First-principles data

Q: What does r2SCAN+SOC give for the (1 0 1) surface of SrRh2As2 [I4/mmm] (15.2 Å thick film)?
A: The workfunction is 4.23 eV.

Q: What does vdW-DF-cx give for the (1 0 0) surface of D022 NbAl3 (3.8 Å thick film)?
A: The workfunction is 3.86 eV.

Q: What does PBEsol give for a (11-20) film of AgZnGa (thickness ≈ 9 Å, Cu substituted for the outermost Ag)?
A: The workfunction is 4.37 eV.

Task: estimate the LDA result for the (100) surface of Ru5Rh [C2/m] (9.4 Å film).
Answer: workfunction 4.74 eV

Task: estimate the r2SCAN+D3(BJ) result for the (1 0 0) surface of TiTaCu [P4/nmm] (4.8 Å thick film).
Answer: workfunction 3.65 eV

Task: estimate the r²SCAN result for the (001) surface of SrN [C2/m] (13.3 Å film).
Answer: workfunction 1.71 eV

Task: estimate the HSE06 result for the (11-20) surface of Ti2RhN [R-3m] (4.4 Å thick film).
Answer: workfunction 3.58 eV

Task: estimate the PBEsol result for the (1 1 0) surface of MgHfZrAg [P4mm] (6.7 Å thick film).
Answer: workfunction 3.77 eV

Task: estimate the PBEsol result for the (1 0 0) surface of CrB-type VB (6.0 Å thick film).
Answer: workfunction 4.28 eV

Q: What does r²SCAN give for the (0 0 1) surface of V6W5Mo [Immm] (12.9 Å thick film)?
A: The workfunction is 4.85 eV.

Task: estimate the PBEsol result for the (110) surface of TiVO4 [Pmma] (6.6 Å film).
Answer: workfunction 5.14 eV

Q: What does PBEsol give for the (0 1 0) surface of CaZn2AlSi [Imm2] (12.3 Å thick film)?
A: The workfunction is 3.86 eV.